When Ca1 Cs1 Sb1 (P4/nmm) is calculated with TASK, the conduction-band effective mass is 0.77 mₑ.

We ran HSE06 on Ag1 B1 Se2 (I-42d) and found that its conduction-band effective mass is 0.35 mₑ.

We ran PBEsol on B2 Ba2 O6 Sr1 (C2/m) and found that its conduction-band effective mass is 0.61 mₑ.

When Cd2 Mg1 Pb1 Se6 Zn2 (Cm) is calculated with HISS, the conduction-band effective mass is 0.34 mₑ.

When Ag1 Cd2 In1 S4 (I-42m) is calculated with WC, the conduction-band effective mass is 0.10 mₑ.

When Br3 In1 Sn1 (C2/m) is calculated with PBEsol, the conduction-band effective mass is 0.39 mₑ.

We ran PBEsol on Ca2 Cd1 O4 Zn1 (I-42m) and found that its conduction-band effective mass is 0.30 mₑ.

We ran TASK on NaLi2MoF6 (R-3) (remark: doubtful) and found that its conduction-band effective mass is 7.47 mₑ.

When Pb3 Se1 Te3 Zn1 (Pm) is calculated with HSE06, the conduction-band effective mass is 0.28 mₑ.

When Al4 As1 Ga1 P4 (R3m) is calculated with HSE06, the conduction-band effective mass is 0.32 mₑ.

We ran r2SCAN on Ca1 Cd1 K2 Sb2 (P-4m2) and found that its conduction-band effective mass is 0.14 mₑ.

We ran GLLB-SC on MgSn2S3 (I4/mmm) (remark: doubtful) and found that its conduction-band effective mass is 0.24 mₑ.

We ran HISS+SOC on As2 In5 P2 Sb1 (Cm) and found that its conduction-band effective mass is 0.06 mₑ.

When Ba2 Cl6 Rb1 Tl1 (R3) is calculated with HSE06, the conduction-band effective mass is 1.12 mₑ.

We ran LDA on Ag2 Bi1 Ga1 S4 (I-4) (remark: doubtful) and found that its conduction-band effective mass is 0.46 mₑ.

When Mg1 Se2 Te3 Zn4 (R3m) is calculated with PBEsol+D3(BJ), the conduction-band effective mass is 0.11 mₑ.